DFT results

luzonite-type InGa3As4, hole-type charge carriers by HSE06 + spin-orbit coupling -> absolute Seebeck coefficient S(T = 600 K) at doping level N = 1e+18 cm⁻³ 549 μV/K, absolute Seebeck coefficient S(T = 600 K) at doping level N = 1e+19 cm⁻³ 353 μV/K, absolute Seebeck coefficient S(T = 600 K) at doping level N = 1e+20 cm⁻³ 178 μV/K, absolute Seebeck coefficient S(T = 600 K) at doping level N = 1e+21 cm⁻³ 69 μV/K
AgTaS3 in Cmcm, electrons by HSE06 + spin-orbit coupling -> absolute Seebeck coefficient S(T = 600 K) at doping level N = 1e+18 cm⁻³ -272 μV/K, absolute Seebeck coefficient S(T = 600 K) at doping level N = 1e+19 cm⁻³ -294 μV/K, absolute Seebeck coefficient S(T = 600 K) at doping level N = 1e+20 cm⁻³ -130 μV/K, absolute Seebeck coefficient S(T = 600 K) at doping level N = 1e+21 cm⁻³ -53 μV/K
tetragonal Ca3Ga2O6 in I4/mmm, hole-type charge carriers by HSE06 + spin-orbit coupling -> absolute Seebeck coefficient S(T = 600 K) at doping level N = 1e+18 cm⁻³ 633 μV/K, absolute Seebeck coefficient S(T = 600 K) at doping level N = 1e+19 cm⁻³ 435 μV/K, absolute Seebeck coefficient S(T = 600 K) at doping level N = 1e+20 cm⁻³ 242 μV/K, absolute Seebeck coefficient S(T = 600 K) at doping level N = 1e+21 cm⁻³ 115 μV/K
Ba3MgSi2O8 in P-3, electrons by HSE06 + spin-orbit coupling -> absolute Seebeck coefficient S(T = 600 K) at doping level N = 1e+18 cm⁻³ -668 μV/K, absolute Seebeck coefficient S(T = 600 K) at doping level N = 1e+19 cm⁻³ -470 μV/K, absolute Seebeck coefficient S(T = 600 K) at doping level N = 1e+20 cm⁻³ -276 μV/K, absolute Seebeck coefficient S(T = 600 K) at doping level N = 1e+21 cm⁻³ -99 μV/K
Ag2In2SeS3 in C2, electrons by HSE06 + spin-orbit coupling -> absolute Seebeck coefficient S(T = 600 K) at doping level N = 1e+18 cm⁻³ -344 μV/K, absolute Seebeck coefficient S(T = 600 K) at doping level N = 1e+19 cm⁻³ -163 μV/K, absolute Seebeck coefficient S(T = 600 K) at doping level N = 1e+20 cm⁻³ -52 μV/K
lanthanum stannate pyrochlore, CB electrons by r2SCAN + spin-orbit coupling -> absolute Seebeck coefficient S(T = 600 K) at doping level N = 1e+18 cm⁻³ -453 μV/K, absolute Seebeck coefficient S(T = 600 K) at doping level N = 1e+19 cm⁻³ -259 μV/K, absolute Seebeck coefficient S(T = 600 K) at doping level N = 1e+20 cm⁻³ -97 μV/K
MgGeN2 in I-42d, electrons by HSE06 + spin-orbit coupling -> absolute Seebeck coefficient S(T = 600 K) at doping level N = 1e+18 cm⁻³ -408 μV/K, absolute Seebeck coefficient S(T = 600 K) at doping level N = 1e+19 cm⁻³ -218 μV/K, absolute Seebeck coefficient S(T = 600 K) at doping level N = 1e+20 cm⁻³ -73 μV/K
Rb6AlSb3 in P21/m, holes by HSE06 + spin-orbit coupling -> absolute Seebeck coefficient S(T = 600 K) at doping level N = 1e+18 cm⁻³ 613 μV/K, absolute Seebeck coefficient S(T = 600 K) at doping level N = 1e+19 cm⁻³ 416 μV/K, absolute Seebeck coefficient S(T = 600 K) at doping level N = 1e+20 cm⁻³ 220 μV/K, absolute Seebeck coefficient S(T = 600 K) at doping level N = 1e+21 cm⁻³ 40 μV/K